compound & system & functional & remark & result \\
\hline
an O vacancy near the interface of SiO2 on the polar faces of 4H-SiC (model 3) & 0.6 Å into the amorphous SiO2 from interface 1, the Si face, (0001), of 4H-SiC against SiO2, total charge 0, reaction: Si-Si + H2 → Si-H + H-Si & HSE & one path at one site in one model; not checked against measurements & ΔE$_{IS}$ vs. neutral site + H$_{2}$(g) 0.01 eV; apparent activation energy relative to the separated neutral site and gas-phase H$_{2}$ 2.67 eV; final-state energy relative to the isolated neutral site and gas-phase H$_{2}$ 1.34 eV \\
hydrogen-terminated germanium (110) with one Ge-H bond per top-layer atom & etch step (*Ge)(*GeH)2GeH + NH3(g) → (*GeH)2GeH(NH2) + *GeH (NH3 breaking the Ge-Ge back bond), cell area 1.36 nm² & HSE06-D3(BJ)//r²SCAN+rVV10 & its k-points omit Γ, so the gap may be too wide & calculated thin-slab energy gap before the reaction step, taking surface states into account 2.47 eV; slab HOMO energy vs. vacuum before the reaction step -5.14 eV; energy of the lowest unoccupied state of the initial slab, referenced to vacuum -2.67 eV; calculated band gap of the thin slab with adsorbed products, including surface states 2.49 eV \\